Calculated properties

(110)-oriented monoclinic Ag24TaSb7S32 surface in Cm, #8; DFT (r2SCAN); surface energy per unit area: 0.18 J m-2
(101)-oriented orthorhombic Ca2Au3 surface in Immm, #71; DFT (r2SCAN); surface energy per unit area: 0.85 J m-2